Simulation summary

Calculations on LaTm₃S₆ (#11) with r²SCAN shifted to the HSE06 gap yield an index of refraction at 589 nm along a principal axis tilted 5° from a of 2.63, a refractive index nb at 589 nm of 2.65 and a RI at 589 nm (close to the ab-plane normal) of 2.66.

With r²SCAN+rVV10 shifted to the HSE06 gap, we obtain for BiIrF8 (P21/m) a RI at 589 nm (20° from the c axis) of 1.79, an index of refraction at 589 nm along a principal axis tilted 37° from a of 1.82 and a refractive index nb at 589 nm of 1.90.

Calculations on AgCrTeO₆ (#9) with r²SCAN shifted to the HSE06 gap yield an index of refraction at 589 nm along a principal axis tilted 14° from a of 4.13, a refractive index nb at 589 nm of 3.04 and a RI at 589 nm (18° from the c axis) of 4.98.

Calculations on CsRbGd₂Te₄ (#187) with r²SCAN+rVV10 shifted to the HSE06 gap yield a refractive index for 589 nm light polarised normal to the c axis of 2.93 and a RI at 589 nm (along c) of 2.65.

Calculations on C16H14O2 (P21) with r²SCAN+rVV10 shifted to the HSE06 gap yield a refractive index nb at 589 nm of 1.66, an index of refraction at 589 nm along a principal axis tilted 37° from a of 1.87 and a RI at 589 nm (32° from the c axis) of 2.09.

With r²SCAN shifted to the HSE06 gap, we obtain for TaNb₃(PO₄)₆ (#146) a refractive index for 589 nm light polarised normal to the c axis of 1.65 and a RI at 589 nm (along c) of 1.19.

With r²SCAN+rVV10 shifted to the HSE06 gap, we obtain for PdS₆Br₂ (#2) an index of refraction at 589 nm along a principal axis tilted 11° from a of 2.36, a RI at 589 nm (36° from the c axis) of 2.83 and a RI at 589 nm (58° from the c axis) of 3.04.

Calculations on K₂LiNp₃S₈ (#1) with r²SCAN+rVV10 shifted to the HSE06 gap yield an index of refraction at 589 nm along a principal axis tilted 41° from a of 2.15, a RI at 589 nm (48° from the c axis) of 2.25 and a principal refractive index at 589 nm (60° from b) of 2.80.

Calculations on Li₂ThP₂ (#164) with r²SCAN shifted to the HSE06 gap yield a refractive index for 589 nm light polarised normal to the c axis of 4.34 and a RI at 589 nm (along c) of 3.84.

With r²SCAN+U shifted to the HSE06 gap, we obtain for NaSr₃CoO₆ (#167) a refractive index for 589 nm light polarised normal to the c axis of 2.84 and a RI at 589 nm (along c) of 2.87.

Calculations on Ga₂Al₄O₉ (#165) with r²SCAN shifted to the HSE06 gap yield a refractive index for 589 nm light polarised normal to the c axis of 1.80 and a RI at 589 nm (along c) of 1.78.

Calculations on triclinic CaGe₂O₅ with r²SCAN shifted to the HSE06 gap yield an index of refraction at 589 nm along a principal axis tilted 50° from a of 1.82, a RI at 589 nm (35° from the c axis) of 1.85 and a principal refractive index at 589 nm (40° from b) of 1.87.

With r²SCAN shifted to the HSE06 gap, we obtain for Ba8Ga10O5(BO3)12 (P-1) a RI at 589 nm (48° from the c axis) of 1.68, an index of refraction at 589 nm along a principal axis tilted 31° from a of 1.71 and a principal refractive index at 589 nm (11° from b) of 1.73.

Calculations on Cu2InAlSe2S2 (C2) with r²SCAN shifted to the HSE06 gap yield a refractive index nb at 589 nm of 2.86, a RI at 589 nm (33° from the c axis) of 2.90 and an index of refraction at 589 nm along a principal axis tilted 12° from a of 2.92.

With r²SCAN shifted to the HSE06 gap, we obtain for Cs2RbRuO4 (C2) a refractive index nb at 589 nm of 1.88, an index of refraction at 589 nm along a principal axis tilted 4° from a of 2.02 and a RI at 589 nm (close to the ab-plane normal) of 2.04.

With r²SCAN+rVV10 shifted to the HSE06 gap, we obtain for BaHCl₃ (#14) a refractive index at 589 nm nearly normal to the bc plane of 1.68, a refractive index nb at 589 nm of 1.72 and a RI at 589 nm (8° from the c axis) of 1.83.

Calculations on Na₂CePrS₄ (#10) with r²SCAN shifted to the HSE06 gap yield a refractive index along a* (λ = 589 nm) of 2.05, a refractive index nb at 589 nm of 2.17 and a RI at 589 nm (along c) of 2.18.

With r²SCAN shifted to the HSE06 gap, we obtain for ScAl₂CON (#166) a refractive index for 589 nm light polarised normal to the c axis of 2.67 and a RI at 589 nm (along c) of 2.61.

With r²SCAN+U shifted to the HSE06 gap, we obtain for Na2Ce2Br7 (Imm2) an a-axis refractive index at 589 nm of 1.79, a refractive index nb at 589 nm of 1.99 and a RI at 589 nm (along c) of 3.11.

With r²SCAN+rVV10 shifted to the HSE06 gap, we obtain for HgCd₃Br₈ (#166) a refractive index for 589 nm light polarised normal to the c axis of 2.12 and a RI at 589 nm (along c) of 2.09.

Calculations on C₁₈H₂₀N₂S₂ (#2) with r²SCAN+rVV10 shifted to the HSE06 gap yield an index of refraction at 589 nm along a principal axis tilted 46° from a of 1.60, a principal refractive index at 589 nm (38° from b) of 2.04 and an index of refraction at 589 nm along a principal axis tilted 49° from a of 2.14.

With r²SCAN+rVV10 shifted to the HSE06 gap, we obtain for C₁₄H₃₀N₈O₄Pt (#2) an index of refraction at 589 nm along a principal axis tilted 37° from a of 1.60, a RI at 589 nm (36° from the c axis) of 1.81 and a principal refractive index at 589 nm (45° from b) of 2.11.

With r²SCAN shifted to the HSE06 gap+SOC, we obtain for BiInSn₂Se₅ (#36) an a-axis refractive index at 589 nm of 4.84, a refractive index nb at 589 nm of 4.34 and a RI at 589 nm (along c) of 4.67.

Calculations on AgIrF6 (C2/m) with r²SCAN shifted to the HSE06 gap yield a RI at 589 nm (along c) of 1.24, a refractive index nb at 589 nm of 0.83 and a refractive index along a* (λ = 589 nm) of 2.63.

Calculations on Cs₂CrBr₂Cl₂ (#64) with r²SCAN+U+rVV10 shifted to the HSE06 gap yield an a-axis refractive index at 589 nm of 1.76, a refractive index nb at 589 nm of 1.85 and a RI at 589 nm (along c) of 1.85.

Calculations on Cs₂CdI₃Br (#71) with r²SCAN+rVV10 shifted to the HSE06 gap yield an a-axis refractive index at 589 nm of 1.94, a refractive index nb at 589 nm of 2.01 and a RI at 589 nm (along c) of 2.01.

Calculations on SrZrTeO₆ (#149) with r²SCAN shifted to the HSE06 gap yield a refractive index for 589 nm light polarised normal to the c axis of 1.89 and a RI at 589 nm (along c) of 1.78.

Calculations on K₂CeNpTe₄ (#10) with r²SCAN+rVV10 shifted to the HSE06 gap yield a n(589 nm, E ⊥ ab) of 2.44, an a-axis refractive index at 589 nm of 2.76 and a refractive index nb at 589 nm of 2.84.

With r²SCAN shifted to the HSE06 gap, we obtain for LiCaYS3 (C2/m) a RI at 589 nm (8° from the c axis) of 2.37, a refractive index nb at 589 nm of 2.41 and a refractive index at 589 nm nearly normal to the bc plane of 2.41.

With r²SCAN shifted to the HSE06 gap, we obtain for Cu₃InO₆ (#65) an a-axis refractive index at 589 nm of 3.80, a refractive index nb at 589 nm of 4.08 and a RI at 589 nm (along c) of 3.89.

With r²SCAN shifted to the HSE06 gap, we obtain for Ba₂ScF₈ (#12) an index of refraction at 589 nm along a principal axis tilted 50° from a of 1.84, a refractive index nb at 589 nm of 1.87 and a RI at 589 nm (30° from the c axis) of 1.94.

Calculations on RbAmI₆ (#2) with r²SCAN+rVV10 shifted to the HSE06 gap yield a principal refractive index at 589 nm (33° from b) of 1.87, a RI at 589 nm (33° from the c axis) of 2.00 and an index of refraction at 589 nm along a principal axis tilted 44° from a of 4.06.